Within PBEsol, neutral hydrogen at an interstitial site in SnGe₆ [R3̄m] (42-atom cell, Ge-rich) is found to have an E_f of 1.15 eV. A neutral indium monovacancy (site 3 of 5) in In₅GaAl₂As₈ [Pm] (32-atom cell, from the pure elements) was studied in r2SCAN, where its E_f equals 3.79 eV. A neutral bromine monovacancy in CsInBr₂ [C2/c] (32-atom cell, from the pure elements) was studied in PBEsol, where its E_f equals 3.21 eV. Within SevenNet-0 (machine-learned potential), a neutral carbon monovacancy (next to 2 Ta and 4 Ti) in Ti₅Ta₃C₄ [R3m] (24-atom cell, from the pure elements) is found to have an E_f of 2.21 eV. A neutral Na vacancy in Rb2NaP [P63/mmc] (32-atom cell, from the pure elements) was studied in HSE06 (remark: doubtful: it includes the strain energy of another functional's geometry), where its E_f equals 1.29 eV. A neutral barium monovacancy in Ba₂InGa₇ [P4̄m2] (30-atom cell, from the pure elements) was studied in MACE-MPA-0 (machine-learned potential), where its E_f equals 2.77 eV. Within HSE06, the neutral potassium self-interstitial in K₂SnTeO₆ [R3] (40-atom cell, from the pure elements) (remark: doubtful: it includes the strain energy of another functional's geometry) is found to have an E_f of 0.73 eV. Within r2SCAN, a neutral selenium monovacancy (site 2 of 2) in Zn₄Se₃Te [Amm2] (32-atom cell, from the pure elements) is found to have an E_f of 3.81 eV. Within HSE06, neutral antisite gallium on the zirconium sublattice in Zr₄CuGa [I422] (24-atom cell, from the pure elements) (remark: doubtful: it includes the strain energy of another functional's geometry) is found to have an E_f of 0.16 eV. A neutral Te vacancy (site 1 of 3) in Pb6S2SeTe3 [C2] (36-atom cell, from the pure elements) was studied in HSE06 (remark: doubtful: it includes the strain energy of another functional's geometry), where its E_f equals 2.09 eV. Neutral antisite selenium on the platinum sublattice in TaPtSe₂Te₂ [P3̄m1] (24-atom cell, from the pure elements) was studied in optB88-vdW (remark: doubtful: it includes the strain energy of another functional's geometry), where its E_f equals 1.59 eV. Within PET-OMAD-S (machine-learned potential), a neutral In interstitial in La6In2C [Fm-3m] (36-atom cell, from the pure elements) is found to have an E_f of 0.54 eV.